Simulation summary

compound & space group & method & remark & result \\
\hline
Be2Zn2Te3S & Pm & DFT-r2SCAN & - & average ε$_{∞}$ 7.022; long-wavelength refractive index n$_{∞}$ averaged over polarisation directions 2.650 \\
IrBaCsH$_{6}$ & F$\bar{4}$3m & DFT (LDA) & - & average ε$_{∞}$ 3.697; long-wavelength refractive index n$_{∞}$ averaged over polarisation directions 1.923; birefringence (n$_{e}$ − n$_{o}$) 0.000 \\
ordered Cs$_{2}$SiAs$_{1.5}$P$_{0.5}$ & Cm & DFT-PBEsol & - & average ε$_{∞}$ 6.264; long-wavelength refractive index n$_{∞}$ averaged over polarisation directions 2.503 \\
ScBiF$_{6}$ & R$\bar{3}$ & DFT-r2SCAN & doubtful & average ε$_{∞}$ 2.283; long-wavelength refractive index n$_{∞}$ averaged over polarisation directions 1.511 \\